Computed values

Within PBEsol+DMFT, CoFePt2 (I-4m2, #119) (remark: not the ground state) is found to have a largest local d moment surviving at long times in the paramagnet of 2.683 μ_B and a max. instantaneous d moment of 2.884 μ_B. Within PBEsol+DMFT, ZrTiGeS6 (P3m1, #156) is found to have a largest local d moment surviving at long times in the paramagnet of 0.000 μ_B and a max. instantaneous d moment of 1.428 μ_B. Within PBEsol+DMFT, Rb2CuBr3Cl (Amm2, #38) (keeping the Rb2AgBr3Cl lattice) is found to have a largest local d moment surviving at long times in the paramagnet of 0.066 μ_B, a max. instantaneous d moment of 0.365 μ_B and a mass enhancement m*/m of 1.024. CrPt2Ni2 (C2/m, #12) (keeping the WPt2Ni2 lattice) was studied in PBEsol+DMFT, where its largest local d moment surviving at long times in the paramagnet equals 3.313 μ_B and its max. instantaneous d moment equals 3.616 μ_B. Within PBEsol+DMFT, V2Al2Zn (P-1, #2) is found to have a largest local d moment surviving at long times in the paramagnet of 0.396 μ_B, a max. instantaneous d moment of 1.962 μ_B and a mass enhancement m*/m of 1.381. HfZrNbN2 (R3m, #160) was studied in PBEsol+DMFT, where its largest local d moment surviving at long times in the paramagnet equals 0.060 μ_B, its max. instantaneous d moment equals 1.682 μ_B and its mass enhancement m*/m equals 1.049. Within PBEsol+DMFT, nickel monoboride (Cmcm, #63) (under +4.5% shear between [010] and [100]) is found to have a largest local d moment surviving at long times in the paramagnet of 0.032 μ_B, a max. instantaneous d moment of 1.054 μ_B and a mass enhancement m*/m of 1.167. molybdenum(III) chloride (R-3c, #167) was studied in PBEsol+DMFT (remark: not the ground state), where its largest local d moment surviving at long times in the paramagnet equals 2.799 μ_B and its max. instantaneous d moment equals 2.994 μ_B. Y2CoPtC (P4/mmm) was studied in PBEsol+DMFT, where its largest local d moment surviving at long times in the paramagnet equals 0.226 μ_B, its max. instantaneous d moment equals 1.487 μ_B and its mass enhancement m*/m equals 1.222. NbW (Cmme, #67) was studied in PBEsol+DMFT, where its largest local d moment surviving at long times in the paramagnet equals 0.093 μ_B, its max. instantaneous d moment equals 1.724 μ_B and its mass enhancement m*/m equals 1.054. Within PBEsol+DMFT, TiAlN2 (P4/mmm, #123) is found to have a largest local d moment surviving at long times in the paramagnet of 0.119 μ_B, a max. instantaneous d moment of 1.429 μ_B and a mass enhancement m*/m of 1.248. Ba2RuInO6 (Fm-3m, #225) (biaxially strained by +1.5% in the (111) plane, cell otherwise fixed) was studied in PBEsol+DMFT (remark: not the ground state), where its largest local d moment surviving at long times in the paramagnet equals 2.385 μ_B and its max. instantaneous d moment equals 2.697 μ_B. Within PBEsol+DMFT, Ti2S (P6_3/mmc, #194) (keeping the Hf2S lattice) is found to have a largest local d moment surviving at long times in the paramagnet of 0.203 μ_B, a max. instantaneous d moment of 1.652 μ_B and a mass enhancement m*/m of 1.294. VCrIr3Ni3 (P-6m2, #187) was studied in PBEsol+DMFT, where its largest local d moment surviving at long times in the paramagnet equals 1.247 μ_B, its max. instantaneous d moment equals 2.420 μ_B and its mass enhancement m*/m equals 1.719. Within PBEsol+DMFT, MnFe2Pt3 (P4/mmm, #123) (remark: not the ground state) is found to have a largest local d moment surviving at long times in the paramagnet of 3.854 μ_B and a max. instantaneous d moment of 3.972 μ_B. Within PBEsol+DMFT, Ta2CoAl3 (R-3m, #166) is found to have a largest local d moment surviving at long times in the paramagnet of 0.245 μ_B, a max. instantaneous d moment of 1.401 μ_B and a mass enhancement m*/m of 1.187. Within PBEsol+DMFT, Mo3As (Pm-3n, #223) is found to have a largest local d moment surviving at long times in the paramagnet of 0.084 μ_B, a max. instantaneous d moment of 1.754 μ_B and a mass enhancement m*/m of 1.105. Within PBEsol+DMFT, BNT (R3, #146) (keeping the NaBiHf2O6 lattice) is found to have a largest local d moment surviving at long times in the paramagnet of 0.000 μ_B and a max. instantaneous d moment of 1.207 μ_B. 1T-niobium(IV) selenide (under an applied pressure of 4 GPa) was studied in PBEsol+DMFT, where its largest local d moment surviving at long times in the paramagnet equals 0.158 μ_B, its max. instantaneous d moment equals 1.710 μ_B and its mass enhancement m*/m equals 1.114. HfRhPtSi (I-4m2, #119) was studied in PBEsol+DMFT, where its largest local d moment surviving at long times in the paramagnet equals 0.080 μ_B, its max. instantaneous d moment equals 1.192 μ_B and its mass enhancement m*/m equals 1.046. CaLaCoGa (F-43m, #216) was studied in PBEsol+DMFT (remark: not the ground state), where its largest local d moment surviving at long times in the paramagnet equals 1.622 μ_B and its max. instantaneous d moment equals 1.852 μ_B. Within PBEsol+DMFT, Cr4N (Cmmm, #65) (under an applied pressure of 7.5 GPa) is found to have a largest local d moment surviving at long times in the paramagnet of 0.461 μ_B, a max. instantaneous d moment of 2.085 μ_B and a mass enhancement m*/m of 1.470. ZrTaRh2 (P4/mmm) was studied in PBEsol+DMFT, where its largest local d moment surviving at long times in the paramagnet equals 0.057 μ_B, its max. instantaneous d moment equals 1.251 μ_B and its mass enhancement m*/m equals 1.062. Within PBEsol+DMFT, A15-type V3Ge (under +3.6% shear between [001] and [110]) is found to have a largest local d moment surviving at long times in the paramagnet of 0.311 μ_B, a max. instantaneous d moment of 1.889 μ_B and a mass enhancement m*/m of 1.321. Within PBEsol+DMFT, CdI2-type VI2 (P-3m1) (+3% uniaxial strain along [1-100]) is found to have a largest local d moment surviving at long times in the paramagnet of 3.024 μ_B and a max. instantaneous d moment of 3.112 μ_B. Within PBEsol+DMFT, TaAgNiCu (I-4m2, #119) is found to have a largest local d moment surviving at long times in the paramagnet of 0.139 μ_B, a max. instantaneous d moment of 1.033 μ_B and a mass enhancement m*/m of 1.147. Within PBEsol+DMFT, Cu2InSbO6 (R3, #146) is found to have a largest local d moment surviving at long times in the paramagnet of 0.934 μ_B and a max. instantaneous d moment of 0.971 μ_B. Hf2ZrVN2 (Pm, #6) was studied in PBEsol+DMFT, where its largest local d moment surviving at long times in the paramagnet equals 0.303 μ_B, its max. instantaneous d moment equals 1.870 μ_B and its mass enhancement m*/m equals 1.194. Within PBEsol+DMFT, AgMnInSe3 (P1) is found to have a largest local d moment surviving at long times in the paramagnet of 4.753 μ_B and a max. instantaneous d moment of 4.780 μ_B. TaMoCN (Pmn2_1, #31) was studied in PBEsol+DMFT, where its largest local d moment surviving at long times in the paramagnet equals 0.000 μ_B, its max. instantaneous d moment equals 1.694 μ_B and its mass enhancement m*/m equals 1.031. RhIn2 (P4/mmm, #123) was studied in PBEsol+DMFT, where its largest local d moment surviving at long times in the paramagnet equals 0.050 μ_B, its max. instantaneous d moment equals 1.140 μ_B and its mass enhancement m*/m equals 1.062. magnesium metavanadate (C2/m, #12) (-1.6% biaxial strain parallel to (010)) was studied in PBEsol+DMFT, where its largest local d moment surviving at long times in the paramagnet equals 0.021 μ_B and its max. instantaneous d moment equals 1.462 μ_B.